DFT results

- tetragonal Zr4N3 (P4/mmm): r2SCAN volume 13.8 Å³/atom